DFT results

r2SCAN+U run on Cs₂KV₂F₇ (I4/mmm) finished: in-plane (ab) electron effective mass = 0.50 m_e, me*[001] = 0.55 m_e
r²SCAN run on CaCuN (P4₂/mmc) finished: in-plane (ab) electron effective mass = 0.24 m_e, me*[001] = 0.50 m_e
r2SCAN+U+rVV10 run on TlMn2Cl5 (Cmcm) finished: electron effective mass along a = 2.8 m_e, effective mass of electrons along the crystallographic b axis = 4.9 m_e, me*[001] = 8.2 m_e
r2SCAN+U run on ZnMnO₃ (Pnma) finished: effective mass of electrons along the crystallographic b axis = 1.3 m_e, electron effective mass along a = 3.1 m_e, me*[001] = 8.3 m_e
r2SCAN+rVV10 run on EuYbI₄ (P2/m) finished: effective mass of electrons along the crystallographic b axis = 0.45 m_e, me*[001] = 0.46 m_e, electron effective mass along a = 2.2 m_e
r²SCAN run on Li₄US₅ (I4/m) finished: me*[001] = 50 m_e
r²SCAN run on rubidium bismuth double molybdate (P2₁/c) finished: me*[001] = 1.0 m_e, effective mass of electrons along the crystallographic b axis = 10 m_e, electron effective mass perpendicular to the bc plane = 47 m_e
r2SCAN+rVV10 run on hexagonal CsCdCl3 (P63/mmc) finished: in-plane (ab) electron effective mass = 0.32 m_e, me*[001] = 1.2 m_e